{"compound": "Heusler SnCo2Zr", "space_group": "Fm-3m, No. 225", "method": "rSCAN", "density of states within about 0.2 eV of the Fermi level [states/eV per atom]": 0.195, "mean Fermi velocity [10⁵ m/s]": 5.254, "spin polarisation near the Fermi level [%]": 98.60, "largest spin moment on one atom [μB]": 1.202}